cubic Zr4CN3 (space group Pm-3m); PET-OMat-S (machine-learned potential); volume per atom: 12 A^3/atom